DFT results

PBEsol on HSE06 geometries predicts that the complex formed by substitutional C on the N site and substitutional S on the N site in aluminium nitride (charge +1, spin 1/2, about Cs symmetry, nucleus: N with 4 Al at 1.87 to 1.90 Å, 3.07 Å from the atom with the most spin, mean of 2 alike) has an isotropic ¹⁴N hfcc of 3.88 MHz, a ¹⁴N dipolar HFCC A_dip (A∥ = A_iso + 2A_dip) of 2.59 MHz, a quadrupolar coupling constant CQ for nitrogen-14 of -0.16 MHz and an atomic spin population (Voronoi partitioning) of 0.049 electrons.